Computed values

crystal; symmetry; case; lab value; functional; remark; result
cubic HfCu₂In (110); Fm-3m; 6.7 Å film; -; DFT-LDA; doubtful: it includes the strain energy of another functional's geometry; E_surf 1.80 J/m^2
MoP2; Cmc21; In substituting for Mo, 25% In; -; HISS; -; electronic density of states near the Fermi level (within about 0.4 eV) 0.215 states/eV per atom
orthorhombic Sc₂GaTe; Cmcm; -; -; PET-OMat-S (machine-learned potential); -; atomic volume 22.7 Å³ per atom
MoO3; P1; neutral Mo vacancy (site 3 of 4), 32-atom cell; -; r2SCAN meta-GGA; -; "total spin magnetic moment of the cell 4 μB; highest spin moment of any atom 1.199 μB"
orthorhombic MgSn₂O₃; Pmmn; neutral vacant Sn site, 24-atom cell; -; HSE06+D3(BJ); doubtful; computed electronic gap between occupied and empty levels 0.099 eV
monoclinic Tl₂ZrBr₆; C2/m; Cd replacing Tl, 1 in 8; -; DFT (PBEsol); -; "computed maximum bandgap in the neighbourhood of the Fermi energy 2.038 eV; computed electronic gap between occupied and empty levels 0.167 eV"
Cd2HgS2Te; I-4m2; (100) surface, 10.8 Å film; -; sX-LDA; -; CBM depth below vacuum 4.63 eV
orthorhombic Fe₅Si₃; Cmmm; -; Fe5Si3 (P63/mcm): formation enthalpy -245 kJ/mol (298 K); r2SCAN meta-GGA; -; E_f -0.21 eV atom⁻¹